ωB97M-V/SMD//B3LYP-D4 predicts that Si–N bond cleavage by F⁻ in the silicon nitride cluster model SiF3-N(SiH3)2 in aqueous solution (4 added explicit waters, c(etchant) = 1 mol/L, along the associative path) (remark: this method missed its lab check; no saddle was found, so a constrained structure stands in for it) has a relative electronic energy of TS1 (Si–F bond forming, separated reactants = 0) of -30.9 kJ/mol.
ωB97M-V/SMD//B3LYP-D4 gives Ge-Si bond breaking by F⁻(aq) in SiGe modeled as a Ge(SiH3)(OH)F-SiH3 cluster (3 added explicit waters, c(etchant) = 1 mol/L, along the associative path) (remark: this method missed its lab check; no saddle was found, so a constrained structure stands in for it) a relative electronic energy of TS1 (Ge–F bond forming, separated reactants = 0) of -34.7 kJ/mol.
ωB97M-V/SMD//B3LYP-D4 predicts that H3PO4-assisted water cleavage of the B–N bond, BN cluster model B(NH2)(OH)-NHB(NH2)2, aqueous (3 added explicit waters, c(etchant) = 1 mol/L, along the associative path) (remark: this method missed its lab check; no saddle was found, so a constrained structure stands in for it) has a relative electronic energy of TS1 (B–O bond forming, separated reactants = 0) of -54.3 kJ/mol.